DFT results

Crystal	Space group	System	Method	Remark	Result
Ir	Fm3̄m, #225	under a constant hydrostatic pressure of 8 GPa, in tension along [100], other stresses relaxed, stress and strain counted from the hydrostatic state	DFT (PBEsol)	past the first instability in r2SCAN	true stress at 12.5% elongation 48.6 GPa; true stress at 15% elongation 52.5 GPa; true stress at 17.5% elongation 55.5 GPa; true stress at 20% elongation 57.3 GPa; true stress at 22.5% elongation 58.1 GPa; true stress at 25% elongation 58.8 GPa
a-Ga₂O₃:F_i	-	at a site where it rests at charge -1 as a fluoride ion, with F bonded to Ga at 1.89 Å, Ga at 2.07 Å, Fermi level at the conduction band minimum, against ½F2	HSE06 hybrid DFT	a learned potential made the glass; not checked against measurements; one site in one model	defect formation energy E^f[X^q] for q = -1 -3.63 eV
monoclinic HfO₂(1̄11) hydroxylated to 2.3 bridged and 2.3 terminal OH groups/nm²	-	surface O atom (bonded to 3 Hf, and to Mo of the adsorbate; 1.3 Å below the adsorbate-free surface's top heavy atom) beside the adsorbed product of the step O-H* + Mo(NtBu)2(NMe2)2 → O-Mo(NtBu)2(NMe2)* + HNMe2, coverage 0.76 per nm²	r²SCAN ΔSCF on r²SCAN+rVV10 geometries	its lab check passed, but had no case like this; the product may have lower forms	O 1s binding energy (referenced to the vacuum level of the adsorbate-free surface, calibrated to one measured line) 535.04 eV; O 1s core-level shift with respect to the substrate line -0.17 eV; initial-state term of ΔEB(O 1s) relative to the substrate line -0.07 eV; ΔBE_final(O 1s) vs. substrate peak -0.10 eV
solution-phase reaction HF + Ge(OH)(GeH₃)₃ → H₂O + GeF(GeH₃)₃ (solvent: water)	-	undissociated molecules at 1 mol/L in pure water, no explicit solvent	LC-ωPBE-D3(BJ)/SMD//B3LYP-D4	checked against only a few measurements; the continuum hydrates HF too weakly	G(products) − G(reactants) at 25 °C -31.9 kJ/mol
gas-phase addition of N₂H₄ to MoO₂Cl₂ to form MoO(NH₂NH)(OH)Cl₂	-	-	transition-state theory with Eckart tunneling on CCSD(T)//ωB97X-D3(BJ)	not checked against measurements; may be far slower at low pressure; its basis overbinds saddles with such heavy atoms, so the barrier is probably too low	log10 k_HPL at 100 °C (k in cm³/molecule/s) -23.9; log10 k_HPL at 200 °C (k in cm³/molecule/s) -22.2; log10 k_HPL at 300 °C (k in cm³/molecule/s) -20.9; log10 k_HPL at 400 °C (k in cm³/molecule/s) -20.0
gas-phase dissociative electron attachment e⁻ + GeMe3(CH2Ph) → GeMe2(CH2Ph) + CH3⁻	-	-	PBE0-D3(BJ)//ωB97X-D3(BJ)	not checked against measurements	thermochemical reaction threshold ΔE(0 K) 3.38 eV
Mo	Im3̄m, #229	C interstitial defect (Cᵢ), most stable site, C next to 6 Mo	r2SCAN meta-GGA	-	lowest of the three local vibrational mode energies of C (host atoms fixed) 63 meV; second-lowest of the three local vibrational mode energies of C (host atoms fixed) 63 meV; highest vibrational mode energy ħω of C (host atoms fixed) 110 meV
gaseous MoOF2	-	name: difluorooxomolybdenum	ωB97M-V//ωB97X-D3(BJ)	not checked against measurements	vertical ionization potential 10.11 eV; adiabatic IE 9.61 eV; EA (vertical) 1.61 eV; EA (adiabatic) 1.73 eV; negative-ion vertical detachment energy 1.82 eV